{"formula": "CrSiTe3", "sg": "R-3, no. 148", "case": "neutral interstitial Si, 30-atom cell, from the pure elements", "xc": "PET-OMat-S (machine-learned potential)", "remark": "doubtful: it includes the strain energy of another functional's geometry", "E_f [eV]": 2.07}
{"formula": "diamond cubic Si", "sg": "Fd-3m", "case": "neutral O interstitial, 32-atom cell, from the pure elements", "xc": "DFT-PBE", "remark": "doubtful: it includes the strain energy of another functional's geometry", "E_f [eV]": -2.11}
{"formula": "Si2CGe", "sg": "R3m, no. 160", "case": "neutral vacancy on the C sublattice, 28-atom cell, from the pure elements", "xc": "DFT-PBEsol", "E_f [eV]": -1.54}
{"formula": "GeSi11", "sg": "Pmm2", "case": "neutral Si vacancy (site 6 of 7), 24-atom cell, Ge-rich", "xc": "DFT-r2SCAN", "E_f [eV]": 3.90}